Simulation summary

We ran vdW-DF3-opt1 on Sn substituting for Ta (7-fold site) in Ta3B4 (Immm) (1 in 15) (remark: doubtful: it includes the strain energy of another functional's geometry) and found that its substitution energy is 5.20 eV. When the point defect Al$_{\mathrm{Zn}}$ in Cu1 La1 Pd1 Zn1 (R3m, no. 160) (1 of 8 replaced) is calculated with PET-OMAD-S (machine-learned potential), the substitution energy is -0.49 eV. We ran SevenNet-l3i5 (machine-learned potential) on the point defect Ag$_{\mathrm{Ge}}$ in BGO (Bi$_4$Ge$_3$O$_{12}$) (1 of 6 replaced) and found that its substitution energy is 6.65 eV. We ran MACE-MPA-0+D3(BJ) (machine-learned potential) on the point defect P$_{\mathrm{S}}$ (site 3 of 4) in Cd4 S4 Se3 Zn3 (R3m, no. 160) (1 of 12 replaced) and found that its substitution energy is 1.72 eV. When the point defect Zr$_{\mathrm{Ta}}$ in baddeleyite-type TaNO (1 of 8 replaced) is calculated with DFT (r2SCAN), the substitution energy is 0.57 eV. When Pb substituting for In (site 2 of 3) in Pt3In2 (P63/mmc) (1 in 16) is calculated with SevenNet-l3i5 (machine-learned potential), the substitution energy is 0.98 eV. When the point defect Co$_{\mathrm{In}}$ in Ge2 In2 O7 (Fd$\bar{3}$m, no. 227) (1 of 8 replaced) is calculated with r2SCAN+rVV10, the substitution energy is 2.94 eV. When the point defect Cd$_{\mathrm{In}}$ (next to 1 As and 3 P) in As1 Ga1 In2 P2 (Cm, no. 8) (1 of 12 replaced) is calculated with hybrid DFT (HSE06) (remark: doubtful: it includes the strain energy of another functional's geometry), the substitution energy is 1.29 eV.